First-principles data

Formula & Case & Theory & Remark & Result \\
\hline
S vacancy with 2 F atoms added near the interface between amorphous Al$_2$O$_3$ and monolayer MoS$_2$ & 1.5 Å from interface 1 in monolayer MoS$_2$ & HSE06+D3(BJ) & one site in one model; its depth differs with its charge & net spin polarization N↑ − N↓ in charge state -1 1 μB; largest local magnetic moment by Hirshfeld analysis, on Mo, charge state -1 0.79 μB \\
As dangling-bond centre with one As, one Ga and one In neighbour near the interface of Al$_2$O$_3$ and As-terminated In$_{0.5}$Ga$_{0.5}$As(001) & 1.4 Å into the In0.5Ga0.5As from interface 2, the lower As-terminated (001) face of In0.5Ga0.5As against Al2O3, total charge 0, reaction: among the atoms of As-H + HCl, a step that breaks As-H, As-H and Ga-As and forms As-As and H-H & HISS & one path at one site in one model; a more direct path may be much lower; not checked against measurements & forward reaction barrier 2.19 eV; reverse reaction barrier 0.93 eV \\